compound; system; method; remark; result
dried amorphous SiO2, with strained, exposed Si and 1.4 free OH per nm²; C atom (bonded to 2 H, N and C) of intact adsorbed BuNH2, coverage 0.69 per nm²; PBEsol ΔSCF on r2SCAN+rVV10 geometries; "not checked against measurements; one small patch, and a learned potential made the glass; the surface is metastable, as it has a lower form"; core-level C 1s binding-energy shift (relative to C bonded to 2 H, N and C in gaseous BuNH2) 1.17 eV
clean Ru(0001); "C atom (in CH3; bonded to 3 H, and to 3 Ru of the surface) of reacted SiMe3(OEt) (split into C4H11OSi (on Ru) and CH3 (on Ru)), coverage = 0.99/nm2"; RPBE ΔSCF on r2SCAN+rVV10 geometries; "not checked against measurements; other products may be lower"; core-level C 1s binding-energy shift (relative to C bonded to 3 H and Si in gaseous SiMe3(OEt), after adding the adsorbate-free surface's work function) -0.68 eV